* GaF3(01-12) at its fivefold site, ligand transfer F* + AlCl(CH3)2 → CH3* + AlFCl(CH3), which hands CH3 to a top Ga atom (originally bonded to 5 F), 2.01 nm² cell: RPBE//r²SCAN+rVV10 (remark: r2SCAN+rVV10 missed its lab check on barriers; a more strongly bound state lies off this path) overall barrier (largest rise from any state to a later one, desorption included) 0.87 eV
* N migration (outward) at NiAl(100) (Al termination), N_sub → N_ads at 1.5 atoms nm⁻², minimum-energy sites, subsurface site taken within the first 2.15 Å: BEEF-vdW on rescaled rev-vdW-DF2 geometries (remark: not checked against measurements) overall barrier (without zero-point energy) 0.27 eV
* inward migration of N at the mixed Si/Ti-terminated (131) surface of C54-TiSi2, axes a < b < c, the most weakly bound atom of an adsorbed layer of 5.4 N atoms/nm² (4 per cell), with the others left on the surface, from its most stable site on the surface to that up to 2.15 Å deep: rev-vdW-DF2 (remark: not checked against measurements; a lower route may have been missed) overall barrier (without zero-point energy) 0.99 eV, zero-point correction to the barrier -0.03 eV, rate prefactor (300 °C) 8.2e+12 s⁻¹
* B diffusing inward at the Al-terminated γ-TiAl(110) surface, indices of the four-atom cell, 1.5 B atoms/nm², from its most stable site on the surface to that up to 2.15 Å deep: r²SCAN+rVV10 on rescaled rev-vdW-DF2 geometries (remark: not checked against measurements; the slab may have a lower magnetic state) overall barrier (without zero-point energy) 1.22 eV
* Cl out-diffusion at the Rh(110) surface, 1.6 Cl per nm², outward diffusion, most stable site at 2.15–4.3 Å depth to most stable site on the surface: RPBE on rescaled rev-vdW-DF2 geometries (remark: not checked against measurements; metastable, as a structure with a displaced host atom lies over 1 eV lower; a lower route may have been missed) overall barrier (without zero-point energy) 0.23 eV
* H-terminated Ge(001)-(2×1), reaction Cl(g) + H* → HCl(g) (abstraction by a radical) at a surface Ge atom, cell cross-section 2.56 nm² parallel to the surface: HSE06-D3(BJ)//r²SCAN+rVV10 with a ωB97M-V cluster correction (remark: r2SCAN+rVV10 missed its lab check on barriers; no saddle was found; the barrier from the intact adsorbed state is unknown; the path is probably at a poor site) overall barrier (largest rise from any state to a later one, desorption included) 0.21 eV
* clean Si(001)-(2×1), reaction InCl3(g) → InCl2* + Cl* (dissociative adsorption; the two halves go to neighbouring atoms of two dimers in one row) at whichever two nearby dimer atoms give the lowest path (bare Si and bare Si), cell cross-section 2.36 nm² parallel to the surface: rev-vdW-DF2//r²SCAN+rVV10 (remark: r2SCAN+rVV10 missed its lab check on barriers; a barrierless path may exist; a higher saddle may lie on the way; a lower path may exist; a state with two lone dangling bonds may have a lower, spin-polarized form; other bonds change too; the saddle covers only a later part of the step; the saddle may be that of another motion) overall barrier (largest rise from any state to a later one) 0.09 eV
* outward diffusion of N at the Al/Ir-terminated IrAl(110) surface, the most weakly bound atom of an adsorbed layer of 5.9 N atoms/nm² (3 per cell), with the others left on the surface, from its most stable site 2.15 to 4.3 Å deep to that up to 2.15 Å deep: BEEF-vdW on rescaled rev-vdW-DF2 geometries (remark: not checked against measurements; the layer reconstructs the surface, and other reconstructions may be lower; a whole plane shifted sideways, so it may depend on the slab's size) overall barrier (without zero-point energy) 0.93 eV
* GaN (0001) face bearing H2O on one in four first-layer Ga atoms and OH on all the others, etch step *Ga + *OH + HBr(g) → *Ga-Br + H2O(g) (HBr turning OH into H2O), simulation cell with a 1.05 nm² cross-section parallel to the surface: HSE06-D3(BJ)//r²SCAN+rVV10 (remark: not checked against measurements; a better way to the gas may need less; a higher saddle may lie on the way; other bonds change too; the polar slab has an unscreened field; the saddle covers only a later part of the step; the saddle may be that of another motion; the surface is metastable, as it has a lower form) overall barrier (largest rise from any state to a later one, desorption included) 0.31 eV
* B migration (outward) at ScSi(010) (Sc termination), lattice axes ordered c < a < b, 1.7 B/nm², outward from the preferred site in the top 2.15 Å to the preferred surface site: RPBE on rescaled rev-vdW-DF2 geometries (remark: not checked against measurements; run without spin, though it may be magnetic; metastable, as a structure with a displaced host atom lies over 1 eV lower) overall barrier (without zero-point energy) 0.37 eV
* hydrogen in-diffusion at the Mo/Si-terminated tetragonal MoSi2(110) surface, most weakly bound H adatom at a coverage of 9.3 atoms/nm² (5 per cell), the rest remaining adsorbed, from its most stable surface site to its most stable subsurface site within 2.15 Å of the surface: rev-vdW-DF2 (remark: not checked against measurements; metastable, as a structure with two adatoms bonded lies lower) overall barrier (without zero-point energy) 1.29 eV, zero-point correction to the barrier -0.02 eV, rate prefactor (300 °C) 9.1e+12 s⁻¹
* amorphous HfO2 with 6.7 F per nm², ligand transfer F* + Sn(acac)2 → acac* + SnF(acac), which hands acac to a top Hf atom (originally bonded to 5 F and 1 O), 1.19 nm² cell: rev-vdW-DF2//r²SCAN+rVV10 (remark: r2SCAN+rVV10 missed its lab check on barriers; a higher saddle may lie on the way; a lower path may exist; a more strongly bound state lies off this path; one patch of a glass that a learned potential made; the saddle may be that of another motion; the surface is metastable, as it has a lower form) overall barrier (largest rise from any state to a later one, desorption included) 0.82 eV
* α-cristobalite SiO2(101) with 4.9 single silanols per nm², reaction O-WF5* + N2H4 → O-WF4(NHNH2)* + HF (co-reactant's ligand exchange; following O-H* + WF6 → O-WF5* + HF; the grafted W is bonded to one O of the surface), 1.63 nm² cell: RPBE//r²SCAN+rVV10 (remark: r2SCAN+rVV10 missed its lab check on barriers; a higher saddle may lie on the way; a lower path may exist; the path ends above the lowest product, and the step's own rise may be far lower) overall barrier (largest rise from any state to a later one, desorption included) 2.09 eV
* F migration (outward) at ZrSi2(021) (Si termination), c shortest, b longest, most weakly held atom of an adsorbed F layer, 9.8 atoms per nm² (6 per cell), remainder left on the surface, deeper minimum (2.58–5.16 Å) to shallower minimum (≤ 2.58 Å), both lowest-energy sites: BEEF-vdW on rescaled rev-vdW-DF2 geometries (remark: not checked against measurements; a lower minimum on the inner side makes the barrier from there higher; the saddle leads to a state with another adatom moved) overall barrier (without zero-point energy) 0.64 eV